Simulation summary

At the DFT (r2SCAN) level, tetragonal KLi₂S₄Sb in #121 shows an E above hull of 0.0 meV/atom, a cohesive energy Ec of 3.33 eV atom⁻¹, a mass per unit volume of 2.62 g/cm³ and a ΔEf with SOC of -1.027 eV atom⁻¹. At the hybrid DFT (HSE06) level, triclinic Nb₇O₁₃ in #2 shows a computed smallest direct gap of 0.40 eV. At the DFT (r2SCAN) level, tetragonal CoGe₂IrMn₂Ti₂ in #115 shows a plasma frequency of 0.25 eV, a Fermi-surface rms average of vF of 1.53 ×10⁵ m/s, a lowest free-carrier plasma energy of 0.23 eV and a highest plasma frequency ωp in any direction of 0.29 eV. According to DFT (r2SCAN), rhombohedral Ni₉Ti₂Zr in #160 has an imaginary part of the dielectric constant due to interband transitions at 0.5 eV of 14, an imaginary part of the dielectric constant due to interband transitions at 0.75 eV of 32, an imaginary part of the dielectric constant due to interband transitions at 1 eV of 38, an imaginary part of the dielectric constant due to interband transitions at 1.25 eV of 41, an imaginary part of the dielectric constant due to interband transitions at 1.5 eV of 45 and an imaginary part of the dielectric constant due to interband transitions at 2 eV of 42. According to r2SCAN+rVV10 shifted to the HSE06 gap, triclinic C₁₆H₁₅N₃S₂ in #2 has a computed absorption onset energy minus bandgap of 0.03 eV, a photon energy at which the direct absorption coefficient reaches 10 μm⁻¹ of 2.75 eV, a direct contribution to the absorption coefficient at 589 nm of 0.00 per μm and an ideal solar cell efficiency for a 0.5 μm thick absorber with direct absorption only of 7.9 %. According to DFT (r2SCAN), tetragonal Co₂NiSc₃ in #123 has an optical reflectivity R at 450 nm of 46 %, an optical reflectivity R at 550 nm of 41 %, an optical reflectivity R at 633 nm of 43 % and an optical reflectivity R at 650 nm of 44 %. At the DFT (r2SCAN) level, cubic AgLa₇ in #225 shows an optical reflectivity R at 450 nm of 74 %, an optical reflectivity R at 550 nm of 75 %, an optical reflectivity R at 633 nm of 73 % and an optical reflectivity R at 650 nm of 74 %. At the DFT (r2SCAN) level, orthorhombic AgY₂Zn₃ in #69 shows a Bader partial charge averaged over Y sites of 1.66 e, a Bader partial charge averaged over Ag sites of -1.16 e and a Bader partial charge averaged over Zn sites of -0.72 e.